DFT results

PET-OMat-S (machine-learned potential) gives a (1 0 1)-oriented surface of tetragonal HfTi2Si2 (space group No. 127) (7.5-Å-thick slab) a surface energy γ of 2.27 J m⁻².
SCAN+rVV10 gives the (001) surface of YIrO4 (space group P21/c) (10.8 Å film) (remark: doubtful: it includes the strain energy of another functional's geometry) a surface energy γ of 1.52 J m⁻².
r2SCAN+rVV10 predicts that a (1 0 0)-oriented surface of tetragonal HfRuNiSi2 (space group No. 119) (7.6-Å-thick slab) (remark: doubtful: it includes the strain energy of another functional's geometry) has a surface energy γ of 2.74 J m⁻².
LDA gives the (001) surface of Y4CTe2 (space group C2/m) (14.6 Å film) (remark: doubtful: it includes the strain energy of another functional's geometry) a surface energy γ of 0.66 J m⁻².
HSE06 predicts that a (10-11)-oriented surface of rhombohedral Ti2Pd2Sn (space group No. 166) (11.1-Å-thick slab) (remark: doubtful: it includes the strain energy of another functional's geometry) has a surface energy γ of 1.64 J m⁻².
LDA gives the (010) surface of Zn2SnAs3 (space group Cc) (18.3 Å film) (remark: doubtful: it includes the strain energy of another functional's geometry) a surface energy γ of 0.80 J m⁻².
HSE12s predicts that a (0 1 0)-oriented surface of monoclinic La3Pt2Ge4 (space group No. 12) (8.7-Å-thick slab) (remark: doubtful: it includes the strain energy of another functional's geometry) has a surface energy γ of 1.24 J m⁻².
PBEsol predicts that a (1 1 0)-oriented surface of tetragonal ordered ZnSe0.5Te0.5 (space group No. 122) (18.6-Å-thick slab) has a surface energy γ of 0.37 J m⁻².
PBEsol gives the (110) surface of Sr2Ag (space group C2/m) (12.0 Å film) a surface energy γ of 0.59 J m⁻².
SevenNet-l3i5 (machine-learned potential) predicts that a (1 1 0)-oriented surface of tetragonal CrRu5Al4 (space group No. 123) (4.2-Å-thick slab) has a surface energy γ of 2.08 J m⁻².
MS-B86bl gives a (0 1 0)-oriented surface of orthorhombic TaNb2Mo3 (space group No. 38) (4.8-Å-thick slab) (remark: doubtful: it includes the strain energy of another functional's geometry) a surface energy γ of 3.06 J m⁻².
PBEsol predicts that a (0 0 1)-oriented surface of monoclinic AgZn4 (space group No. 12) (11.6-Å-thick slab) has a surface energy γ of 1.04 J m⁻².
MACE-MPA-0 (machine-learned potential) gives a (11-20)-oriented surface of trigonal KGeO6I (space group No. 149) (7.6-Å-thick slab) a surface energy γ of 0.72 J m⁻².
PET-OMAD-S (machine-learned potential) gives the (100) surface of MgCd2Zn2S5 (space group Imm2) (7.9 Å film) a surface energy γ of 0.47 J m⁻².
r2SCAN+D3(BJ) predicts that a (1 0 0)-oriented surface of tetragonal ordered GaAs0.8Sb0.2 (space group No. 119) (8.1-Å-thick slab) (remark: doubtful: it includes the strain energy of another functional's geometry) has a surface energy γ of 0.80 J m⁻².
r2SCAN gives a (1 0 0)-oriented surface of tetragonal ScAsTe (space group No. 129) (3.9-Å-thick slab) a surface energy γ of 0.41 J m⁻².
r2SCAN+SOC predicts that a (1 0 0)-oriented surface of tetragonal Mg2HgZn2Se5 (space group No. 119) (8.3-Å-thick slab) (remark: doubtful: it includes the strain energy of another functional's geometry) has a surface energy γ of 0.40 J m⁻².
PBEsol predicts that a (0 0 1)-oriented surface of orthorhombic KZrF5 (space group No. 71) (9.1-Å-thick slab) has a surface energy γ of 0.15 J m⁻².
HSE06 gives a (1 0 0)-oriented surface of orthorhombic Ta2WMn (space group No. 51) (8.9-Å-thick slab) (remark: doubtful: it includes the strain energy of another functional's geometry) a surface energy γ of 3.28 J m⁻².
LDA gives a (0 1 0)-oriented surface of orthorhombic BeZnS2 (space group No. 26) (6.3-Å-thick slab) (remark: doubtful: it includes the strain energy of another functional's geometry) a surface energy γ of 0.66 J m⁻².
r2SCAN predicts that a (1 1 0)-oriented surface of cubic ScZrRuCo (space group No. 216) (8.9-Å-thick slab) has a surface energy γ of 2.12 J m⁻².
HSE06 gives a (1 0 0)-oriented surface of tetragonal MgZr3N4 (space group No. 139) (9.0-Å-thick slab) (remark: doubtful: it includes the strain energy of another functional's geometry) a surface energy γ of 1.38 J m⁻².
HSE06 predicts that a (1 0 1)-oriented surface of tetragonal La2Sc4Ge3O2 (space group No. 139) (8.4-Å-thick slab) (remark: doubtful: it includes the strain energy of another functional's geometry) has a surface energy γ of 1.19 J m⁻².
HSE06 gives a (10-11)-oriented surface of trigonal Ag7Cu2 (space group No. 164) (9.7-Å-thick slab) (remark: doubtful: it includes the strain energy of another functional's geometry) a surface energy γ of 0.94 J m⁻².
r2SCAN predicts that a (1 0 0)-oriented surface of tetragonal MgLaGa2Al (space group No. 119) (6.5-Å-thick slab) has a surface energy γ of 1.21 J m⁻².
PBEsol gives a (1 1 0)-oriented surface of tetragonal Zr2AuAg (space group No. 99) (7.4-Å-thick slab) a surface energy γ of 1.65 J m⁻².
vdW-DF2 predicts that a (1 0 0)-oriented surface of monoclinic WTi3Mo2C6 (space group No. 12) (9.2-Å-thick slab) (remark: doubtful: it includes the strain energy of another functional's geometry) has a surface energy γ of 2.49 J m⁻².
r2SCAN gives a (1 0 0)-oriented surface of tetragonal BaIr2Sn2 (space group No. 129) (9.1-Å-thick slab) a surface energy γ of 0.90 J m⁻².
PBEsol gives a (0 0 1)-oriented surface of tetragonal VO (vanadium(II) oxide) (space group No. 129) (4.5-Å-thick slab) a surface energy γ of 1.97 J m⁻².
PBEsol gives a (11-20)-oriented surface of trigonal CsPbTlBr6 (space group No. 149) (3.8-Å-thick slab) a surface energy γ of 0.10 J m⁻².
PET-OMAD-S (machine-learned potential) gives a (0 1 0)-oriented surface of monoclinic Ga3AlN2As2 (space group No. 8) (5.3-Å-thick slab) a surface energy γ of 0.41 J m⁻².
GAM predicts that a (1 0 0)-oriented surface of tetragonal V4Co5 (space group No. 139) (7.6-Å-thick slab) (remark: doubtful: it includes the strain energy of another functional's geometry) has a surface energy γ of 3.42 J m⁻².